Calculated properties

## CoMg₄O₅ (P-1)
HSE06 results
calculated E_g: 4.47 eV

## C₁₁H₁₂ClO₄P (P-1)
r2SCAN+rVV10 results
2p orbital population per O atom (occupied states): 4.5
occupied O 2p band centre relative to the VBM: -4.54 eV
3p orbital population per Cl atom (occupied states): 5.0
occupied Cl 3p band centre relative to the VBM: -3.83 eV

## O₈Pt₄Rb (R-3m)
r2SCAN results
atomic volume: 17.5 Å³/atom

## BiCSiY₄ (Cmcm)
r2SCAN results
4d orbital population per Y atom (occupied states): 2.0
3p orbital population per Si atom (occupied states): 3.4
mean energy of the filled silicon 3p states measured from the Fermi level: -2.14 eV
2p orbital population per C atom (occupied states): 3.3
mean energy of the filled carbon 2p states measured from the Fermi level: -2.75 eV
6s orbital population per Bi atom (occupied states): 1.6